r2SCAN+rVV10 gives polar o-ZrO2 with 6.25% of the cations replaced by Sc and 1.56% of the O sites left vacant as compensation ((111) film, in-plane biaxial strain +2%, a single quasi-random Zr30Sc2O63 configuration) (remark: not checked against measurements) a mean static k value at fixed strain of 28.5, a κ along the surface normal of the film (static, fixed strain) of 27.4, a mean optical dielectric constant of 4.99, a clamped static relative permittivity along a (long axis) of 22.2, a b-axis static k value at fixed strain of 29.6 and a static dielectric tensor component ε_33 at fixed strain, with 3 along the polar axis c of 33.9. r2SCAN+rVV10 gives an isolated Al2O3(100) slab of 8 cation layers built from the θ phase (C2/m) (pristine surface, indexed using lattice parameters 11.8, 2.9 and 5.6 Å) (remark: not checked against measurements) an E_surf (mean of both faces) of 1.00 J/m^2, an energy relative to the bulk α (corundum, R-3c) phase of 203.6 meV per cation, an energy of the crystal that it was cut from relative to the bulk α (corundum, R-3c) phase of 76.9 meV per cation and an absolute vacuum-level difference between the two surfaces of 0.00 eV. ωB97M-V//ωB97X-D3(BJ) predicts that the RuF2(CO)⁺ + CO dissociation channel of isolated RuF2(CO)2⁺ (remark: not checked against measurements) has a ΔE of dissociation at 0 K of 1.48 eV. PBEsol ΔSCF on r2SCAN+rVV10 geometries gives a C atom (in C3H7O; bonded to 3 H and C; C-C 1.52 Å) of reacted iPrOH (split into C3H7O (on Al) and H (on N)) on pristine AlN(10-10) (surface coverage 1.08 nm⁻²) (remark: not checked against measurements; other products may be lower) a core-level C 1s binding-energy shift (relative to C bonded to 3 H and C in gaseous iPrOH) of -1.24 eV. rev-vdW-DF2//r2SCAN+rVV10 gives the reaction Cu(CNCH3)* + CNCH3(g) → Cu(CNCH3)2* at a top Cu atom (originally bonded to 3 Cl) on (110)-oriented CuCl surface (periodic surface cell, 1.60 nm² in area) (remark: not checked against measurements; the whole slab distorted, so it may not be the real surface) a reaction energy of ligand uptake of -1.19 eV. scalar-relativistic MP2 predicts that an isolated pair of neutral Sn atoms (lowest electronic state found, relative to the separate atoms) (remark: not checked against measurements) has an E_int at R = 0.9 Å of 455.4 eV, an E_int at R = 1 Å of 288.3 eV, an E_int at R = 1.1 Å of 182.0 eV, an E_int at R = 1.2 Å of 115.3 eV, an E_int at R = 1.3 Å of 73.52 eV and an E_int at R = 1.4 Å of 47.12 eV. LAK on r2SCAN geometries gives a Ga atom (bonded to 4 O; 2.28 Å from the defect) at interstitial H (charge -1; as H on metal; nearest metals In at 1.7 Å, Zn at 1.9 Å, Ga at 2.3 Å, Ga at 2.9 Å and In at 3.3 Å) in amorphous indium gallium zinc oxide with an atomic ratio of In:Ga:Zn = 1:3:2 (remark: such values missed their lab check; a learned potential made the glass; usually not the lowest form at this charge) a C_Q (e²qQ/h) of ⁷¹Ga of 21.6 MHz. HSE06+rVV10 on r2SCAN+rVV10 geometries gives Zn adatom on a free-standing 1T-TiS2 monolayer with a nearest-neighbour S divacancy across the layer, one vacancy in the top and one in the bottom face (remark: not checked against measurements; the empty opening is metastable) a through-plane migration barrier across the sheet from the landing site of 0.99 eV. transition-state theory on optB88-vdW//r2SCAN+rVV10 predicts that tricarbonyl(trimethylenemethane)ruthenium adsorbed on a full inhibitor layer of ethanol (bound by EtOH + OH* → C2H5O* + H2O; 5.6 per nm²) on Cu2O(100) with 5.6 bridging OH per 100 Å² (model for the native oxide on copper) (1.43 nm² of surface per supercell) (remark: not checked against measurements; with estimated vibrations) has a decadic logarithm of the molecular desorption rate constant in s⁻¹ at 150 °C of 12.7. r2SCAN-D4/SMD//B3LYP-D4 predicts that the aqueous cleavage of the Si-N bond of Si(NH2)2(OH)-NHSiH3 (a cluster model of silicon nitride) by H2O2 (keeping its O-O bond) (3 further explicit waters, etchant at 1 mol/L, associative path) (remark: this method missed its lab check; the change with temperature is unreliable; ωB97M-V's Si-N barriers are far below those from measured etch rates) has a lg(k/s⁻¹) per bond from Eyring theory at 80 °C and c(etchant) = 1 mol/L of 3.5. LAK ΔSCF on r2SCAN geometries predicts that an In atom (neighbours O at 2.04, 2.06, 2.12, 2.19 and 2.43 Å; nearest metal In at 3.13 Å; 2.64 Å from the defect) at an O vacancy (charge +2; the missing O was bonded to 4 In; nearest metals In at 2.5 Å, In at 2.6 Å, In at 2.6 Å, In at 2.8 Å and In at 3.3 Å) in amorphous In2O3 (remark: not checked against measurements; a learned potential made the glass; without the cell's charged background, about 0.2 eV higher per unit of positive charge) has a ΔBE(In 3d) relative to the In mean in the defect-free film of 0.47 eV. transition-state theory with Eckart tunneling on PW6B95-D3(BJ)//ωB97X-D3(BJ) gives the reaction of TaF5 with HCl to form TaClF4 and HF in the gas phase (remark: the same calculation in ωB97M-V missed its lab check on rates) a base-10 logarithm of the limiting high-pressure rate constant k_∞ in cm³ molecule⁻¹ s⁻¹ at 100 °C of -16.5, a base-10 logarithm of the limiting high-pressure rate constant k_∞ in cm³ molecule⁻¹ s⁻¹ at 200 °C of -15.7, a base-10 logarithm of the limiting high-pressure rate constant k_∞ in cm³ molecule⁻¹ s⁻¹ at 300 °C of -15.2 and a base-10 logarithm of the limiting high-pressure rate constant k_∞ in cm³ molecule⁻¹ s⁻¹ at 400 °C of -14.8. r2SCAN + Landauer transport gives molybdenum at the Σ5 [001](310) symmetrical tilt grain boundary in fcc copper (taking the place of copper atoms, 2.47 solute atoms per square nanometre) (remark: this method missed its lab check on pure metals' clean boundaries; what a magnetic solute adds depends strongly on the functional; the functionals differ on the solute's moment; may not be converged) a solute contribution to the specific grain boundary resistance of 0.454 fΩ m², a RA product of 0.606 fΩ m², a mean probability of electron backscattering at the interface of 41.0 % and an area-normalized Landauer conductance of 0.6758 ×10¹⁵ S/m². r2SCAN+rVV10 gives monoclinic (P21/c) HfO2 with Si on 6.25% of the cation sites (clamped to the polar phase's (111) plane at -3% biaxial strain, in its own lowest orientation, one quasi-random Hf30Si2O64 cell) (remark: not checked against measurements; the monoclinic phase is strongly distorted) a mean static k value at fixed strain of 19.7, a static relative permittivity perpendicular to the film, strain fixed, long axis ~55° and twofold axis ~55° from the normal, normal in its acute angle of 18.4, a mean optical dielectric constant of 4.51, a minimum principal value of the static relative permittivity tensor at fixed strain of 14.7, an intermediate principal static dielectric constant (strain-clamped) of 19.3 and a maximum principal value of the clamped static dielectric tensor (constant strain) of 25.2. one-shot HSE06 on r2SCAN+rVV10 orbitals and geometries predicts that a free-standing (001) slab of tetragonal (P42/nmc) HfO2 with 4 cation layers (orientation given for a 3.6 × 3.6 × 5.2 Å bulk cell, each surface carrying 2 adsorbed H2O per 25 Å²) (remark: not checked against measurements; the film left that phase as it relaxed, and what it became depends on the search) has a surface excess energy per unit area relative to the parent crystal and gaseous H2O at 0 K, averaged over both sides of -0.182 J/m^2 and a total energy referenced to the bulk monoclinic (P21/c) crystal and isolated H2O molecules at T = 0 K of 83.2 meV per cation. r2SCAN meta-GGA predicts that 4H-SiC (P63mc) doped with 7.6×10²⁰ cm⁻³ Sb (1.56% of the C sublattice) (ordered neutral h-site dopants, 4 Si neighbors, undoped-host lattice (r2SCAN), site sym. 3m, w/o SOC) (remark: not checked against measurements) has a calculated host bandgap before doping of 2.605 eV.